[DFT-r2SCAN] MgMnPt4Au2N2 [I4/mmm], on the lattice of MgMnNi4Au2N2: lowest zone-centre optic mode frequency (negative when imaginary) = -68.32 1/cm
[MACE-MPA-0 (machine-learned potential)] RhNi2Ag3 [P4/mmm]: Hill shear modulus = 47.73 GPa, Young's modulus (Voigt–Reuss–Hill average) = 126.4 GPa, single-crystal elastic constant C11 = 206.3 GPa, single-crystal elastic constant C12 = 63.70 GPa, single-crystal elastic constant C13 = 99.61 GPa, single-crystal elastic constant C33 = 146.5 GPa
[DFT (LDA)] orthorhombic Sn₃Si₂ [Imm2, #44]: ΔEf = 0.1 eV/atom
[r²SCAN+D4] PSeCl [P3m1]: volume per atom = 22 A^3/atom